Calculated properties

Crystal & Space group & Method & V/N [Å³ per atom] \\
\hline
HgCd2Te2Se & I-4m2 & r2SCAN+rVV10 & 32.5 \\